Computed values

With dielectric-dependent PBE0, we obtain for amorphous Al0.8Sm0.2O1.5 in contact with 4H-SiC (remark: a learned potential made the glass; 4f levels left out) a calculated energy gap of the insulator of 6.768 eV.

With r2SCAN+rVV10, we obtain for Sb(0001)/V-terminated V3Si(111) a work of separation (WoS) of 2.50 J/m^2, a work of adhesion Wad (at most 2γ_metal) of 0.60 J/m^2, a Young–Dupré contact angle of 0 ° and a film–substrate separation of 1.41 angstrom.

With DFT-r2SCAN, we obtain for the CoIn2/β-Ga2O3(100) interface an interface energy of 1.01 J/m^2.

With DFT-r2SCAN, we obtain for SiO2/Si(111):P_Si, interface site, graded model (1.95×10¹⁴ atoms/cm²) (remark: a nearly equal site gives another shift; energies inside the oxide are probably several eV too high; an idealized interface; this method failed its lab check) a dopant energy on the O sublattice deep inside SiO2, relative to the primary interface site of 1.06 eV.

With HSE06 + SOC, we obtain for CdTe/Cd0.0625Mg0.9375Te on CdTe(001) a conduction band offset ΔEc (positive if lower in CdTe) of 0.889 eV, a valence band offset ΔEv (positive if lower in Cd0.0625Mg0.9375Te) of 0.611 eV, a calculated band gap of CdTe of 1.266 eV and a calculated band gap of Cd0.0625Mg0.9375Te of 2.767 eV.

With DFT-r2SCAN, we obtain for the RuGa/AlGaSb2(110) interface an interface energy of 0.60 J/m^2.

With r2SCAN+rVV10, we obtain for Fm-3m Li2Te(111) on a Cmc2_1 BaMgF4(010) substrate a work of interfacial separation of 0.61 J/m^2, a shortest film–substrate distance of 1.85 angstrom and an interfacial dipole energy of 0.55 eV.

With r2SCAN+rVV10 with HSE06 band edges, we obtain for R-3m Al4C3(0001) on top of I4/mmm Bi2O2Te(112) a valence band offset ΔEv (positive if lower in Bi2O2Te) of -0.38 eV.

Calculations on the VAu2/SiGe(001) interface with r2SCAN with HSE06 band edges (remark: this method failed its lab check) yield an n-type SBH of 0.71 eV and a p-type SBH of 0.32 eV.

Calculations on the Sn/AlSb(001) interface with r2SCAN with HSE06 band edges (remark: this method failed a lab check: a barrier's change between two contacts on one III–V crystal; this method failed a lab check: a barrier's change between two nitrides or other such compounds on Si or Ge) yield an n-type SBH of 0.26 eV and a p-type SBH of 1.31 eV.

With r2SCAN+rVV10, we obtain for Fd-3m C(100) on a Fm-3m Pd(100) substrate (remark: this method missed its lab check) a zero-frequency relative permittivity of the film in the normal direction of 5.82.

With DFT-HSE06, we obtain for CoSi2(001) contact to Si(001) with Co at half-monolayer coverage and bismuth substituted for silicon at the interface (1.69×10¹⁴ atoms/cm²) (remark: the contact is strongly strained; an idealized interface; the same calculation in r2SCAN failed its lab check) an energy with respect to the main interfacial site when replacing Si in the silicon interior of 1.20 eV, a site energy when replacing a host atom in the third silicon atomic layer, with the main interface site taken as zero of 0.66 eV, a substitutional impurity energy on the silicon site in the second atomic plane of CoSi2, referenced to the principal interface site of 0.00 eV and a dopant energy on the Si sublattice deep inside CoSi2, relative to the primary interface site of 2.29 eV.